{"formula": "CrNbGe", "sg": "P-62m, #189", "xc": "GGA-PBE", "current spin polarization (I_maj − I_min)/(I_maj + I_min) [%]": 0.0}
{"formula": "CaSr₃", "sg": "Pm-3m, #221", "xc": "r²SCAN", "maximum local magnetic moment [μ_B]": 0.08, "magnetization [T]": 0.04, "abs(P(E_F)) [%]": 13, "E(lowest non-FM order) − E(FM) [meV per magnetic atom]": 4}
{"formula": "AgTe3", "sg": "Im-3m", "xc": "r2SCAN, for the best-conducting or the mean polarisation", "lowest plasmon energy ħω_p (highest-conductivity or averaged polarization) [eV]": 2.89}
{"formula": "ZrPdCl₆", "sg": "C2/m, #12", "xc": "HSE06+D3", "theoretical energy band gap [eV]": 2.77}
{"formula": "UV2O6", "sg": "P-31m", "xc": "r2SCAN+U", "formation energy from the elements [eV per atom]": -2.83}
{"formula": "CdPbGeS₄", "sg": "I-4, #82", "xc": "r²SCAN", "clamped-ion dielectric permittivity ε(∞)": 7.37}
{"formula": "Ca2HgAl", "sg": "P4/mmm", "xc": "r²SCAN", "solar-weighted absorptance of a planar surface [%]": 31, "LSPR quality factor −ε′/ε″ (λ = 350 nm)": 0.76, "reflectance at 350 nm [%]": 52, "daylight transmittance at a film thickness of 10 nm [%]": 40, "ΔR between polarizations at 350 nm [points]": 0, "ratio of the second-largest to the largest principal plasma energy": 0.79}
{"formula": "PdMg₂Li", "sg": "Fm-3m, #225", "xc": "r²SCAN", "crystal density [g/cm^3]": 4.01, "ΔE vs. competing phases [meV per atom]": -26, "cohesive energy E_c [eV per atom]": 2.73, "DOS at the Fermi level [per eV per atom]": 0.37}